At the r2SCAN+rVV10 level, AgAt (F-43m, #216) shows a volume of 37.5 Å³ per atom.
At the r2SCAN+rVV10 level, WNF (P2_1/c, #14) shows a volume of 12.4 Å³ per atom.
At the r2SCANh level, Li2GeS3 (Cc, #9) shows a volume of 20.1 Å³ per atom.
At the DFT-r2SCAN level, Ga4Ge3 (P-4m2, #115) shows a volume of 20.2 Å³ per atom.
According to DFT-r2SCAN, LaSr2O3 (P4/nmm, #129) has a volume of 17.1 Å³ per atom.
At the r2SCAN+rVV10 level, La2MgPtSe5 (I4/mcm) shows a volume of 26.0 Å³ per atom.
According to r2SCAN+rVV10, TaSnAlO6 (P321, #150) has a volume of 10.6 Å³ per atom.
According to r2SCAN+rVV10, AgAc2CaAs3 (R3m, #160) has a volume of 29.2 Å³ per atom.